Calculated properties

cyclo[C(CH2)CHCHCHCH] adsorbed on Sc/Si-terminated ScSi(010) (axes c < a < b); rev-vdW-DF2; shortest bond from adsorbate C to surface Sc 2.29 Å; longest C-C bond length within the adsorbate 1.47 Å